First-principles data

Calculations on the (001) surface of YCrO3 (Pnma) (5.2 Å film) with PBEsol+U (remark: not the ground state) yield a highest spin magnetic moment among all atomic sites of 2.826 μ_B.
Calculations on Mg16O4AsS11 (Cm) with AM05 (remark: doubtful) yield a computed widest DOS gap near the Fermi level EF of 1.603 eV.